- Co3InSn5 (space group P6/mmm, hexagonal): r2SCAN real part of the relative permittivity at 633 nm -9.1, optical dielectric constant (imaginary part, 633 nm) 30
- MoRh2Ir (space group Ama2, orthorhombic): r2SCAN real part of the relative permittivity at 633 nm 9.2, optical dielectric constant (imaginary part, 633 nm) 53
- WCrAl (space group P3m1, trigonal): r2SCAN real part of the relative permittivity at 633 nm 12, optical dielectric constant (imaginary part, 633 nm) 31
- Ca5Si7 (space group P-62m, hexagonal): r2SCAN real part of the relative permittivity at 633 nm 10, optical dielectric constant (imaginary part, 633 nm) 9.3
- YFeCo (space group Imma, orthorhombic): r2SCAN real part of the relative permittivity at 633 nm -2.8, optical dielectric constant (imaginary part, 633 nm) 24
- YMg11Pd (space group C2/m, monoclinic): r2SCAN real part of the relative permittivity at 633 nm -14, optical dielectric constant (imaginary part, 633 nm) 20
- La2Pd4CuSn3 (space group P-4m2, tetragonal): r2SCAN real part of the relative permittivity at 633 nm -1.1, optical dielectric constant (imaginary part, 633 nm) 13
- Fe5Co3 (space group Immm, orthorhombic): r2SCAN real part of the relative permittivity at 633 nm -1.5, optical dielectric constant (imaginary part, 633 nm) 19
- Ca2Pd2Si (space group C2/c, monoclinic): r2SCAN real part of the relative permittivity at 633 nm -4.2, optical dielectric constant (imaginary part, 633 nm) 17
- Pd2AgAu (space group P4/mmm, tetragonal): r2SCAN real part of the relative permittivity at 633 nm -5.3, optical dielectric constant (imaginary part, 633 nm) 15
- Ag6AuSb (space group P4/mmm): r2SCAN real part of the relative permittivity at 633 nm -17, optical dielectric constant (imaginary part, 633 nm) 13
- CaMg3Ga2 (space group Immm, orthorhombic): r2SCAN real part of the relative permittivity at 633 nm -6.8, optical dielectric constant (imaginary part, 633 nm) 35